We ran r²SCAN+rVV10 on wurtzite AlN with Ga on 4.17% of the cation sites and Y on 4.17% of the cation sites (stress-free, one quasi-random Al44Ga2Y2N48 cell, uniform polarization reversal through the layered hexagonal structure) and found that its saddle-point volume per cation site is 20.20 Å3, its c/a ratio at the saddle point is 1.289 and its theoretical band gap Eg (at the transition state) is 3.49 eV.
When Ti:Hf0.75Zr0.25O2 in the antipolar Pbca phase, 6.25 cation% Ti (fully relaxed, single Hf23Zr7Ti2O64 SQS) is calculated with r²SCAN+rVV10, the average volume per cation is 32.73 Å3.